Simulation summary

At the PET-OMat-S (machine-learned potential) level, AlGaAs2 [P-4m2, no. 115] ((001) biaxial strain, ε_∥ = +1.6%, ε_⊥ = 0) shows a total energy per atom referenced to zero strain of 5.288 meV atom⁻¹ and an average in-plane normal stress (+ tensile, − compressive) of 2.166 GPa.
At the PET-OMat-S (machine-learned potential) level, CdZn2S2Te [P3m1, no. 156] (-0.5% isotropic strain within the (11-20) plane) shows a total energy per atom referenced to zero strain of 0.348 meV atom⁻¹ and an average in-plane normal stress (+ tensile, − compressive) of -0.452 GPa.
At the PBEsol level, SiGe [Cm, no. 8] (shear strain of +2.25% between the [001] and [010] directions) shows an average nearest-neighbor distance of 2.391 Å, a d_min(Ge–first shell) of 2.396 Å and a maximum first-shell Ge–neighbour separation r_max of 2.454 Å.
According to PBE, alpha-quartz SiO2 [P3121, no. 152] has an a-axis lattice constant of 5.029 Å, a c lattice constant of 5.518 Å, a calculated density of 2.476 g cm⁻³, an average nearest-neighbor distance of 1.625 Å and a min. NN distance for Si of 1.625 Å. Measurements on SiO2 (P3121) find a = 4.913, c = 5.405 Å (low quartz (α quartz)) and a density of 2.65 g/cm³ (β-quartz (low-temperature, trigonal), 298 K).
According to PBE+D3(BJ), CuFePCl [Pmm2] has a near-Fermi-level density of states (DOS, window half-width ≈ 0.4 eV) of 0.408 states/eV per atom and a maximum local spin moment of 2.721 μ_B.
According to PBE, Zn3S2Se [P3m1] (-2.4% biaxial strain in the (11-20) plane) has a strain along the (11-20) plane normal of 1.844 %.
According to SevenNet-0 (machine-learned potential), Sr2TiMnO6 [Fm-3m, no. 225] (remark: not the ground state) has a v_L (polycrystal) of 6.741 km s⁻¹, a polycrystalline shear wave velocity of 3.937 km s⁻¹ and a Debye temperature from elastic constants of 570.9 K.
At the MACE-MPA-0 (machine-learned potential) level, PtNiCuAl3 [P3m1] shows an atomic volume of 13 Å³ per atom.
According to PBEsol, NbP [I41md, no. 109] has an atomic volume of 16 Å³ per atom.
According to r²SCAN, Sn2HfZrO6 [P4mm, no. 99] has an average electron effective mass of 0.33 m₀.
According to optB88-vdW, WN [P63mc] has a near-Fermi-level density of states (DOS, window half-width ≈ 0.2 eV) of 0.690 states/eV per atom and a Fermi velocity averaged over the Fermi surface of 3.903 10⁵ m/s.
According to PBEsol, Cr3Mn3Pt2 [P-6m2, no. 187] has a near-Fermi-level density of states (DOS, window half-width ≈ 0.2 eV) of 1.020 states/eV per atom.
At the PET-OMat-S (machine-learned potential) level, CdMg3O4 [P3m1, no. 156] shows a bulk modulus B_0 of 105 GPa.
According to SCAN, monoclinic CuF2 [P21/c, no. 14] (remark: not the ground state) has a magnetic moment per atom of 0.3 μB per atom.
At the LDA level, GeSb2Te4 [R3m] shows a ΔH_f of -0.1 eV atom⁻¹. Measurements on GeSb2Te4 (layered tetradymite-like, R-3m) find a formation enthalpy of -79.14 kJ/mol (298 K, silver-saturated, extrapolated from 455-505 K, EMF of galvanic cells).
At the LDA level, elpasolite Cs2KInF6 (shear strain of +4.5% between the [110] and [001] directions) shows a calculated E_g (direct) of 5.822 eV.